DFT results

hexagonal H3O3Y(0001) surface, 8.7 Å thin film by HSE12s => theoretical smallest direct gap 5.748 eV
AsGa3In2P4(010) surface (Cm), 6.0 Å thin film by HSE06 hybrid DFT => theoretical smallest direct gap 1.480 eV
HgSeTe4Zn4(11-20) surface (R3m), 6.4 Å thin film by HISS => theoretical smallest direct gap 2.577 eV
Cd2HgS5Zn2(010) surface (Cm), 7.9 Å thin film by HSE06 hybrid DFT => theoretical smallest direct gap 2.597 eV